Calculated properties

## amorphous InGaZnO4 with a low mass density of 5.24 g cm⁻³, Ga atom (bonded to 4 O at 1.83 to 1.87 Å), sample 7, generated by quenching, no defect introduced
LAK on r2SCAN geometries results
remark: such values missed their lab check; a learned potential made the glass
quadrupole coupling C_Q of ⁷¹Ga: 8.2 MHz